Calculated properties

crystal; case; method; remark; result
non-crystalline InGaZnO₄ formed by cooling at 270 kelvin per picosecond; "Zn atom (neighbours O at 1.92, 1.96, 2.00 and 2.33 Å; nearest metal Zn at 2.93 Å; 1.73 Å from the defect) at an O vacancy (charge +1; the missing O was bonded to 1 In and 2 Zn; nearest metals Zn at 1.7 Å, In at 1.9 Å, Zn at 2.3 Å, In at 3.3 Å and Zn at 3.3 Å)"; HSE06 on r2SCAN geometries; "not checked against measurements; a learned potential made the glass; it may ionize in a larger cell; the isotropic part lacks core polarization; this form is never the stable one in HSE06"; "⁶⁷Zn isotropic hyperfine parameter A_iso 56.7 MHz; zinc-67 principal hyperfine parameter A of smallest magnitude 51.5 MHz; ⁶⁷Zn hyperfine coupling A_yy (intermediate-magnitude principal value) 53.7 MHz; largest-magnitude principal value of the ⁶⁷Zn hyperfine tensor 64.9 MHz"
OH-terminated α-cristobalite SiO₂(101) (single silanols, 4.9 OH/nm²); "reaction O-H* + MoO2Cl2 → O-MoO2Cl* + HCl at a full inhibitor layer of (dimethylamino)trimethylsilane (bound by SiMe3(NMe2) + H* → SiC3H9* + C2H7N; 2.5 per nm²), less one molecule per cell,, slab cell with a surface area of 1.63 nm²"; optB88-vdW//r2SCAN+rVV10; not checked against measurements; "energy of the transition state with respect to the separated reactants 0.01 eV; reaction barrier from the adsorbed state 0.82 eV; reaction energy with the products still adsorbed, referenced to the separated reactants -0.35 eV; E(separated products) − E(separated reactants) -0.17 eV"